Calculated properties

When the etch step Cl2(g) → Cl (on a further Ge) + Cl (on the site's neighbour Ge), with the surface's Ge-Ge and Ge-Ge parted, and Ge-H formed (the first reaction of Cl2 near the Ge-Ge back bond of (*Ge)3GeH) on hydrogen-terminated germanium (111) with one Ge-H bond per top-layer atom (1.25 nm² supercell) is calculated with transition-state theory on RPBE//r²SCAN+rVV10 (remark: r2SCAN+rVV10 missed its lab check on barriers; a lower path may exist; another bond may react more easily), the log base 10 of the number of barrier crossings per second per open site from the gas at 25 °C and 1 Torr is -9.1, the log base 10 of the number of barrier crossings per second per open site from the gas at 250 °C and 1 Torr is -4.1 and the log base 10 of the number of barrier crossings per second per open site from the gas at 600 °C and 1 Torr is -1.3.
When the reaction O-Ni(C5H5)* + H2 → O-NiH* + CpH (co-reactant's ligand exchange; following O-H* + NiCp2 → O-Ni(C5H5)* + CpH; the grafted Ni is bonded to one O of the surface) on α-cristobalite SiO2(101) terminated by 4.9 non-geminal single silanol groups per nm² (surface cell area 1.63 nm²) is calculated with transition-state theory on r²SCAN+rVV10 (remark: this method missed its lab check on barriers; a spin crossing wasn't calculated; the products lie above the transition state), the decadic logarithm of the rate per available site in 1/s, from the gas phase over the barrier, at 1 Torr and 100 °C is -6.9, the decadic logarithm of the rate per available site in 1/s, from the gas phase over the barrier, at 1 Torr and 200 °C is -4.8, the decadic logarithm of the rate per available site in 1/s, from the gas phase over the barrier, at 1 Torr and 300 °C is -3.5 and the decadic logarithm of the rate per available site in 1/s, from the gas phase over the barrier, at 1 Torr and 400 °C is -2.5.
When the etch step (*N)SiF3 + PF3(g) → *N(PF2) + SiF4(g) (PF3 breaking the last Si-N back bond; once the site has reacted with 2 HF) on β-Si3N4(0001) with surface group densities of 6.0 nm⁻² for NH2 and 6.0 nm⁻² for NH (1.50 nm² supercell) is calculated with transition-state theory on RPBE//r²SCAN+rVV10 (remark: r2SCAN+rVV10 missed its lab check on barriers), the log base 10 of the number of barrier crossings per second per open site from the gas at 25 °C and 1 Torr is -41.3, the log base 10 of the number of barrier crossings per second per open site from the gas at 250 °C and 1 Torr is -23.3 and the log base 10 of the number of barrier crossings per second per open site from the gas at 600 °C and 1 Torr is -13.6.
When the reaction Si-H* + SiH2Me2 → Si-SiHMe2* + H2 (ligand exchange on a hydrogen-ended surface) on hydrogen-passivated Si(100)-2×1 surface with one H bonded to each dimer Si atom (1.18 nm² surface cell) is calculated with transition-state theory on RPBE//r²SCAN+rVV10 (remark: not checked against measurements), the decadic logarithm of the rate of passage over the barrier (s⁻¹ per empty site) starting from gas at 1 Torr and 100 °C is -33.7, the decadic logarithm of the rate of passage over the barrier (s⁻¹ per empty site) starting from gas at 1 Torr and 200 °C is -26.0, the decadic logarithm of the rate of passage over the barrier (s⁻¹ per empty site) starting from gas at 1 Torr and 300 °C is -21.0 and the decadic logarithm of the rate of passage over the barrier (s⁻¹ per empty site) starting from gas at 1 Torr and 400 °C is -17.4.